Computed values

Al12As8PSb3 (No. 8) by GFN1-xTB (tight binding) → volume per atom 22.4 A^3/atom